a dielectric-dependent hybrid with spin–orbit coupling predicts that the β-Al0.75Ga1.25O3/β-AlGaO3 interface, coherently strained to (−201)-oriented β-Ga2O3 has a band offset CBM(second layer) − CBM(first layer) of 0.260 eV, a theoretical band gap of the first layer of 5.731 eV and a theoretical band gap of the second layer of 6.054 eV.

HSE06 with spin–orbit coupling gives the GaAs0.0625Sb0.9375/InAs0.75Sb0.25 interface, coherently strained to (001)-oriented GaSb a band offset CBM(second layer) − CBM(first layer) of -0.725 eV, a band offset VBM(first layer) − VBM(second layer) of 0.284 eV, a theoretical band gap of the first layer of 0.500 eV and a theoretical band gap of the second layer of 0.059 eV.

HSE06 with spin–orbit coupling predicts that the Al0.375Ga0.625N/Al0.5625Ga0.4375N interface, coherently strained to (0001)-oriented AlN has a band offset CBM(second layer) − CBM(first layer) of 0.237 eV, a theoretical band gap of the first layer of 4.133 eV and a theoretical band gap of the second layer of 4.539 eV.

HSE06 with spin–orbit coupling gives the In0.4375Ga0.5625As0.4375P0.5625/In0.125Al0.875As interface, coherently strained to (110)-oriented GaAs a band offset CBM(second layer) − CBM(first layer) of 0.118 eV, a band offset VBM(first layer) − VBM(second layer) of 0.243 eV, a theoretical band gap of the first layer of 1.453 eV and a theoretical band gap of the second layer of 1.813 eV.

a dielectric-dependent hybrid with spin–orbit coupling predicts that SrSn0.5Ti0.5O3/YGaO3 on SrTiO3(001) (remark: this method failed a lab check: barrier for electrons) has a band offset CBM(second layer) − CBM(first layer) of 0.896 eV.

HSE06 with spin–orbit coupling predicts that Al0.6875Ga0.3125As0.4375Sb0.5625/InP on InP(001) has a band offset CBM(second layer) − CBM(first layer) of -0.746 eV, a band offset VBM(first layer) − VBM(second layer) of 0.648 eV, a theoretical band gap of the first layer of 1.483 eV and a theoretical band gap of the second layer of 1.384 eV.

HSE06 with spin–orbit coupling predicts that the In0.375Al0.625P/Zn0.5625Mg0.4375S0.75Se0.25 interface, coherently strained to (110)-oriented GaAs0.3125P0.6875 (remark: this method failed a lab check: barrier for electrons) has a band offset CBM(second layer) − CBM(first layer) of 0.370 eV.

a dielectric-dependent hybrid with spin–orbit coupling gives the β-AlIn0.25Ga0.75O3/β-Ga2O3 interface, coherently strained to (−201)-oriented β-Ga2O3 a band offset CBM(second layer) − CBM(first layer) of -0.657 eV, a theoretical band gap of the first layer of 5.746 eV and a theoretical band gap of the second layer of 5.050 eV.

HSE06 with spin–orbit coupling gives the Cd0.0625Zn0.9375O/Mg0.3125Zn0.6875O interface, coherently strained to (0001)-oriented GaN a band offset CBM(second layer) − CBM(first layer) of 0.591 eV, a theoretical band gap of the first layer of 2.264 eV and a theoretical band gap of the second layer of 3.141 eV.

HSE06 with spin–orbit coupling predicts that the In0.625Al0.375As0.375P0.625/InP interface, coherently strained to (110)-oriented InP has a band offset CBM(second layer) − CBM(first layer) of -0.247 eV, a band offset VBM(first layer) − VBM(second layer) of 0.062 eV, a theoretical band gap of the first layer of 1.569 eV and a theoretical band gap of the second layer of 1.384 eV.

HSE06 with spin–orbit coupling predicts that Hg0.125Cd0.875S0.5625Te0.4375/Hg0.375Cd0.625Se on ZnTe(110) has a band offset CBM(second layer) − CBM(first layer) of -0.510 eV, a band offset VBM(first layer) − VBM(second layer) of 0.092 eV, a theoretical band gap of the first layer of 1.118 eV and a theoretical band gap of the second layer of 0.700 eV.

HSE06 with spin–orbit coupling gives the ZnTe/Hg0.6875Cd0.3125S0.6875Te0.3125 interface, coherently strained to (001)-oriented ZnTe a band offset CBM(second layer) − CBM(first layer) of -1.868 eV, a band offset VBM(first layer) − VBM(second layer) of 0.255 eV, a theoretical band gap of the first layer of 1.989 eV and a theoretical band gap of the second layer of 0.376 eV.

HSE06 with spin–orbit coupling gives Al0.8125Ga0.1875As/In0.625Al0.375P on In0.625Al0.375P(001) a band offset CBM(second layer) − CBM(first layer) of 0.104 eV, a band offset VBM(first layer) − VBM(second layer) of 0.256 eV, a theoretical band gap of the first layer of 1.882 eV and a theoretical band gap of the second layer of 2.241 eV.

a dielectric-dependent hybrid with spin–orbit coupling gives the BiAl0.25Lu0.75O3/BaHf0.25Ti0.75O3 interface, coherently strained to (001)-oriented KTaO3 (remark: this method failed a lab check: barrier for electrons) a band offset CBM(second layer) − CBM(first layer) of -1.148 eV.

HSE06 with spin–orbit coupling gives the In0.1875Al0.8125P/Al0.875Ga0.125As interface, coherently strained to (001)-oriented GaAs a band offset CBM(second layer) − CBM(first layer) of 0.310 eV, a band offset VBM(first layer) − VBM(second layer) of -0.384 eV, a theoretical band gap of the first layer of 2.039 eV and a theoretical band gap of the second layer of 1.965 eV.

HSE06 with spin–orbit coupling gives the In0.0625Al0.75Ga0.1875N/AlN interface, coherently strained to (0001)-oriented AlN a band offset CBM(second layer) − CBM(first layer) of 0.754 eV, a theoretical band gap of the first layer of 4.446 eV and a theoretical band gap of the second layer of 5.636 eV.

a dielectric-dependent hybrid with spin–orbit coupling gives the Ba0.5Pb0.5Hf0.25Ge0.75O3/KTaO3 interface, coherently strained to (001)-oriented KTaO3 (remark: this method failed a lab check: barrier for electrons) a band offset CBM(second layer) − CBM(first layer) of -0.059 eV.

HSE06 with spin–orbit coupling gives In0.375Al0.125Ga0.5As0.9375Sb0.0625/AlAs0.875Sb0.125 on InP(001) a band offset CBM(second layer) − CBM(first layer) of 0.484 eV, a band offset VBM(first layer) − VBM(second layer) of 0.279 eV, a theoretical band gap of the first layer of 0.774 eV and a theoretical band gap of the second layer of 1.537 eV.

a dielectric-dependent hybrid with spin–orbit coupling gives K0.5Ag0.5TaO3/LaAl0.5In0.5O3 on PbHf0.75Ti0.25O3(001) (remark: this method failed a lab check: barrier for electrons) a band offset CBM(second layer) − CBM(first layer) of 2.097 eV.

a dielectric-dependent hybrid with spin–orbit coupling gives β-Al0.75Ga1.25O3/β-Al1.25Ga0.75O3 on β-Al0.75Ga1.25O3(010) a band offset CBM(second layer) − CBM(first layer) of 0.543 eV, a theoretical band gap of the first layer of 5.973 eV and a theoretical band gap of the second layer of 6.595 eV.

HSE06 with spin–orbit coupling gives Al0.1875Ga0.8125N/GaN on GaN(10−10) a band offset CBM(second layer) − CBM(first layer) of -0.185 eV, a theoretical band gap of the first layer of 3.503 eV and a theoretical band gap of the second layer of 3.222 eV.

HSE06 with spin–orbit coupling gives the Al0.3125Ga0.6875As0.375Sb0.625/Al0.1875Ga0.8125As0.125Sb0.875 interface, coherently strained to (001)-oriented AlAs0.625Sb0.375 a band offset CBM(second layer) − CBM(first layer) of -0.042 eV, a band offset VBM(first layer) − VBM(second layer) of -0.275 eV, a theoretical band gap of the first layer of 1.128 eV and a theoretical band gap of the second layer of 0.811 eV.

a dielectric-dependent hybrid with spin–orbit coupling gives the K0.5Ag0.5TaO3/La0.5Bi0.5GaO3 interface, coherently strained to (001)-oriented K0.5Ag0.5TaO3 (remark: this method failed a lab check: barrier for electrons) a band offset CBM(second layer) − CBM(first layer) of 1.027 eV.

a dielectric-dependent hybrid with spin–orbit coupling gives K0.5Na0.5NbO3/K0.5Ag0.5NbO3 on SrTiO3(001) (remark: this method failed a lab check: barrier for electrons) a band offset CBM(second layer) − CBM(first layer) of -0.046 eV.